At the vdW-DF2 level, tetragonal Ba2Cu2CoO2S2 [I4/mmm] (remark: doubtful) shows an electron spin polarization in an energy window around E_F of -64.45 %.
At the r²SCAN level, W substituting for K in KTaO3 [Pm-3m] (1 in 8) shows a unit-cell parameter a of 3.981 Å, an average bond length at the dopant site (12 nearest neighbors) of 2.751 Å and a volumetric strain based on volume per atom of -1.144 %.
According to HSE, orthorhombic ScPtGe(001) surface [Pnma] (11.1 Å thick) has a computed band-gap energy of 0.00 eV.
According to r²SCAN, tetragonal Mo5Al3(001) surface [I4/mcm] (11.1 Å thick) has a density of states N(E) averaged over approximately E_F ± 0.2 eV of 0.639 states/eV per atom.
According to HSE, cubic Al5Se8(001) surface [F-43m] (10.4 Å thick) (remark: doubtful: it includes the strain energy of another functional's geometry) has an E_surf of 0.05 J/m2.
According to HSE, tetragonal Sc2PdCu(110) surface [P4/mmm] (9.2 Å thick) (remark: doubtful: it includes the strain energy of another functional's geometry) has an E_surf of 1.24 J/m2.
At the DFT-LDA level, trigonal ordered Zr5Zn0.5Cd0.5Pb3 [P-31m] shows a density of states N(E) averaged over approximately E_F ± 0.4 eV of 0.764 states/eV per atom.
According to r2SCAN+D3(BJ)-ATM, Nb_Hf (site 2 of 3) in trigonal Hf3S4Te2 [P3m1] (1 out of 12) has a substitution energy E_sub of 2.59 eV.